First-principles data

A (001)-oriented slab of NiO (approximately 8 Å thick) was studied in PBEsol (remark: not the ground state), where its D(E) averaged from about 0.2 eV below to about 0.2 eV above EF equals 0.718 states/eV per atom, its spin polarisation in the vicinity of the Fermi level equals -7.94 % and its largest on-site spin moment equals 1.371 μ_B.
CoCu (P4/mmm) was studied in MACE-MPA-0 (machine-learned potential), where its volume equals 11.5 Å3/atom.
Within r2SCAN, tin on the arsenic site (Sn_As) in MgCdSi2As4 (I-4, No. 82) (1 of 20 replaced) is found to have a lattice parameter a of 5.942 Å, a cell length c of 10.86 Å, an average nearest-neighbor distance at the 4-coordinate dopant site of 2.668 Å and a relative change in volume per atom of 1.415 %.
Experimentally, Al2O3 (phase not stated) has a mean surface energy of 0.905 J/m² (polycrystal). Within LDA, the (110) face of theta-Al2O3 (8.5 Å thick film) (remark: doubtful: it includes the strain energy of another functional's geometry) is found to have a surface energy of 2.24 J m⁻².
In experiments on RbO3Cl (R3m), a = 6.092, c = 8.129 Å (KBrO3 type). RbO3Cl (R3m, No. 160) was studied in PBE, where its lattice parameter a equals 6.067 Å and its cell length c equals 9.215 Å.
Within PBEsol, NbW2SiGe5 (Cm, No. 8) is found to have a lattice parameter a of 12.45 Å, a unit cell dimension b of 4.672 Å, a cell length c of 4.728 Å, a ρ of 10.50 g/cm^3, a mean NN distance of 2.671 Å and an interaxial angle β in the conventional cell of 101.6 °.
Within PBEsol+D3, a neutral oxygen vacancy (V_O) (2-fold site) in InAlO3 (R32, No. 155) (40-atom host supercell, chemical potentials taken from the elemental phases) (remark: doubtful: it includes the strain energy of another functional's geometry) is found to have a formation energy E_f of 5.42 eV.
Within PW91, the (10-10) face of BiPd (P6_3/mmc, No. 194) (11.1 Å thick film) is found to have an electron work function of 4.23 eV.
A neutral arsenic antisite on the antimony site (As_Sb) in GaAlAsSb (P3m1, No. 156) (biaxial ε∥ = -2%, (0001) plane in the ordered lattice's basis, cell size 36 atoms, μi at pure-element values) was studied in PBEsol (remark: doubtful: it includes the strain energy of another functional's geometry), where its formation energy E_f equals -0.88 eV.
Within PBEsol, the (100) face of LiSbF2Br2 (Pmn2_1, No. 31) (7.8 Å thick film) is found to have a mean NN distance of 2.196 Å, a slab thickness d between the centres of the outermost atoms of 6.938 Å and a shortest nearest-neighbor distance of 1.843 Å.
Aluminum on the silicon site (Al_Si) in wurtzite SiC (1 of 18 replaced) was studied in PBE, where its substitutional energy equals 1.56 eV.
Within PET-OMat-S (machine-learned potential), Y2Sc2InN5 (C2/m) is found to have a formation energy of -1.41 eV atom⁻¹.
Within PBE+D3(BJ), the (100) face of orthorhombic Ag3Sn (12.2 Å thick film) is found to have an electron work function of 4.41 eV.
Within SevenNet-l3i5 (machine-learned potential), FeCu3 (P4/mmm) is found to have a formation energy of 0.07 eV atom⁻¹.
A neutral oxygen vacancy (V_O) in ferroelectric NaNO2 (32-atom host supercell, chemical potentials taken from the elemental phases) was studied in r2SCAN, where its formation energy E_f equals 2.56 eV.
Within PBE, a (110)-oriented slab of PdNi3 (thickness ≈ 8 Å, indexed as {111} in the underlying cubic cell, Pt substituted for the outermost Pd) is found to have a magnetic moment of 0.62 μB/atom.